DFT results

baddeleyite (ZrO2), silicon-on-zirconium substitution (SiZr), charge -1, spin 1/2, about C1 symmetry, nucleus: O with 3 Zr at 2.08 to 2.18 Å, 2.69 Å from the atom with the most spin by r²SCAN on HSE06 geometries → electric quadrupole interaction constant eQV_zz/h of O-17 0.81 MHz, net unpaired spin inside the atomic Voronoi polyhedron 0.036 electrons
monoclinic HfO2 [P21/c], interstitial W, charge -1, spin 1/2, about C1 symmetry, nucleus: O with 3 Hf at 2.13 to 2.21 Å and 1 W at 2.14 Å, 2.14 Å from the atom with the most spin by PBEsol on HSE06 geometries (remark: the sign means little, as η is near 1) → electric quadrupole interaction constant eQV_zz/h of O-17 -2.60 MHz
HfZrO4 [Pc, No. 7], aluminum-on-hafnium substitution (AlHf), polar orthorhombic phase, Hf and Zr in alternate (001) planes, charge +1, spin 1, about C1 symmetry, nucleus: O with 2 Zr at 2.04 to 2.16 Å and 1 Hf at 2.05 Å, 2.72 Å from the atom with the most spin by r²SCAN on HSE06 geometries (remark: a lower, rearranged state exists) → electric quadrupole interaction constant eQV_zz/h of O-17 -1.71 MHz, net unpaired spin inside the atomic Voronoi polyhedron 0.053 electrons
alpha-quartz SiO2, native silicon interstitial (Si_i), charge +1, spin 1/2, about C1 symmetry, nucleus: O with 2 Si at 1.61 to 1.63 Å, part of the defect, 5.36 Å from the atom with the most spin by r²SCAN on HSE06 geometries (remark: the state is in doubt) → electric quadrupole interaction constant eQV_zz/h of O-17 -4.55 MHz, net unpaired spin inside the atomic Voronoi polyhedron 0.000 electrons